Calculated properties

Crystal  Symmetry  System  Method  Result  measured
NbP  I41md, #109  (110) surface, film 10.5 angstroms in thickness  DFT (LDA)  average nearest-neighbor distance 2.452 Å; geometric slab thickness excluding atomic radii 9.400 Å; shortest nearest-neighbor distance 2.360 Å  -
Ti  P6/mmm  (0001) surface, 6.5 Å film  DFT (PBE)  work function φ 3.34 eV  Ti (hcp, P63/mmc): work function = 4.45 eV ((0001) face)
Ti3Co2PtGeSi2  Amm2, #38  -  PET-OMat-S (machine-learned potential)  S-wave velocity of the polycrystalline material 3.259 km s⁻¹; elastic Debye temperature θD 449.7 K  -
TaSiC2  P3m1, #156  substitutional As on the C site (As_C) (next to 3 Si and 1 Ta), doped with 5.56% arsenic  DFT (PBEsol)  unit-cell edge length a 3.225 Å; c-axis length 5.565 Å; ⟨dNN⟩ (dopant site, 4-fold coordination) 2.399 Å; relative change in mean atomic volume 2.800 %  -